Calculated properties

formula; symmetry; system; method; remark; result
YScSb2; P-3m1; V_{Y}^0 defect, 36 atoms per supercell, pure elements as reference; DFT-LDA; doubtful: it includes the strain energy of another functional's geometry; formation enthalpy 4.65 eV
LaAuS2; Pc; Te substituting for S (next to 2 Au), 1 in 16; vdW-DF; doubtful: it includes the strain energy of another functional's geometry; energy of substitution 1.14 eV